Calculated properties

Q: What does GGA-PBEsol give for hexagonal RhLi (space group P-6m2) (-3% biaxial strain parallel to (0001))?
A: The frequency of the lowest Γ-point optical mode (negative values denote imaginary frequencies) is 178.4 1/cm.

Task: estimate the MACE-MPA-0 (machine-learned potential) result for Sc2GaAlO6 (space group Cm).
Answer: frequency of the lowest Γ-point optical mode (negative values denote imaginary frequencies) 109.4 1/cm

Q: What does PET-OMat-S (machine-learned potential) give for Fe3Li (space group Pm-3m)?
A: The frequency of the lowest Γ-point optical mode (negative values denote imaginary frequencies) is 217.5 1/cm.

Task: estimate the r²SCAN result for GaZr (space group P-6m2).
Answer: frequency of the lowest Γ-point optical mode (negative values denote imaginary frequencies) 97.79 1/cm

Q: What does MACE-MPA-0 (machine-learned potential) give for rhombohedral ZnBaC2O6 (space group R-3m)?
A: The frequency of the lowest Γ-point optical mode (negative values denote imaginary frequencies) is -97.66 1/cm.

Q: What does MACE-MPA-0 (machine-learned potential) give for monoclinic Na2O6IBr (space group Cm)?
A: The frequency of the lowest Γ-point optical mode (negative values denote imaginary frequencies) is 21.70 1/cm.

Task: estimate the DFT-LDA result for hexagonal MoTiS4 (space group P-6m2).
Answer: frequency of the lowest Γ-point optical mode (negative values denote imaginary frequencies) 32.67 1/cm

Task: estimate the PET-OMAD-S (machine-learned potential) result for TaSiC2 (space group P3m1).
Answer: frequency of the lowest Γ-point optical mode (negative values denote imaginary frequencies) 44.97 1/cm

Task: estimate the MACE-MPA-0+D3(BJ) (machine-learned potential) result for tetragonal AlTlSb2 (space group P-4m2).
Answer: frequency of the lowest Γ-point optical mode (negative values denote imaginary frequencies) 43.67 1/cm

Task: estimate the SevenNet-l3i5 (machine-learned potential) result for cubic BaHF (space group F-43m).
Answer: frequency of the lowest Γ-point optical mode (negative values denote imaginary frequencies) 178.6 1/cm

Q: What does GGA-PBE give for monoclinic HfNiLi2S4 (space group P2/m)?
A: The frequency of the lowest Γ-point optical mode (negative values denote imaginary frequencies) is -86.50 1/cm.

Task: estimate the MACE-MPA-0 (machine-learned potential) result for tetragonal NbCu2LaBa2O8 (space group P4/mmm).
Answer: frequency of the lowest Γ-point optical mode (negative values denote imaginary frequencies) 35.47 1/cm